Computed values

According to rev-vdW-DF2+U, Cu<sub>2</sub>InGaO<sub>4</sub> (P-3m1) has an average electron effective mass of 0.40 m0. At the LDA level, rock-salt SrTe (Fm-3m) ((001) plane strained biaxially by -0.8%) (remark: doubtful) shows an average electron effective mass of 0.32 m0. According to LDA, GaS (P6<sub>3</sub>mc) (remark: doubtful) has an average electron effective mass of 0.43 m0. According to LDA, YTaO<sub>4</sub> (C2/m) has an average electron effective mass of 1.07 m0. At the r2SCAN+rVV10 level, MnSbS<sub>3</sub> (R-3) ((0001) plane strained biaxially by -1.6%) shows an average electron effective mass of 0.93 m0. At the LDA level, Mo<sub>2</sub>Se<sub>3</sub>Te (P3m1) ((0001) plane strained biaxially by +0.5%) shows an average electron effective mass of 0.54 m0. According to PBEsol, Mg<sub>2</sub>SnGeN<sub>4</sub> (Pc) (+1% uniaxial deformation along [001]) has an average electron effective mass of 0.20 m0. According to r2SCAN, CdZn<sub>2</sub>Te<sub>3</sub> (C222<sub>1</sub>) has an average electron effective mass of 0.10 m0. According to PBE+D3, monoclinic Na<sub>2</sub>CO<sub>3</sub> (+2% uniaxial deformation along [001]) has an average electron effective mass of 0.61 m0. According to LDA, WMo<sub>3</sub>S<sub>8</sub> (Pmm2) (remark: doubtful) has an average electron effective mass of 0.72 m0. According to PBE, pyrargyrite Ag<sub>3</sub>SbS<sub>3</sub> (P = 1 GPa) has an average electron effective mass of 0.42 m0. According to PBE, La<sub>2</sub>ScAlO<sub>6</sub> (I4/m) ((001) plane strained biaxially by +1%) has an average electron effective mass of 0.71 m0. According to r2SCAN, K<sub>2</sub>SbNbO<sub>6</sub> (Fm-3m) has an average electron effective mass of 0.34 m0. According to GLLB-SC, ScAlSi<sub>2</sub>O<sub>7</sub> (C2) has an average electron effective mass of 0.74 m0. At the r2SCAN+D3(BJ) level, AuHO (Aem2) ((100) plane strained biaxially by -0.8%) shows an average electron effective mass of 0.70 m0. At the PBEsol level, forsterite (Mg<sub>2</sub>SiO<sub>4</sub>) (Pnma) (-4.5% uniaxial deformation along [100]) shows an average electron effective mass of 0.41 m0. According to r2SCAN, YPaO<sub>4</sub> (I4<sub>1</sub>/amd) (+4.5% biaxial strain parallel to (001), zero out-of-plane strain) has an average electron effective mass of 2.55 m0. According to PBEsol+D3(BJ), CdIn2Se2Te2 (C2) (+3% uniaxial strain along [100]) has an average electron effective mass of 0.08 m0. At the r2SCAN+rVV10 level, Cd<sub>3</sub>SeTe<sub>2</sub> (Imm2) ((010) plane strained biaxially by -1.5%) shows an average electron effective mass of 0.09 m0. According to PBEsol, HfTiO<sub>4</sub> (Pc) (+0.75% uniaxial deformation along [001]) (remark: doubtful) has an average electron effective mass of 2.79 m0. At the r2SCAN level, BaSrZrHfO<sub>6</sub> (Pmmm) shows an average electron effective mass of 0.51 m0. According to AM05, RbYCdN<sub>2</sub> (P-4m2) (remark: doubtful: the gap is so narrow that the bands may be inverted) has an average electron effective mass of 0.23 m0. At the PBEsol level, RbAlPBr (Cc) ((100) plane strained biaxially by +0.5%) shows an average electron effective mass of 0.29 m0. According to r2SCAN, K<sub>2</sub>HF (P4/mmm) (+3% biaxial strain parallel to (110), zero out-of-plane strain) has an average electron effective mass of 0.74 m0.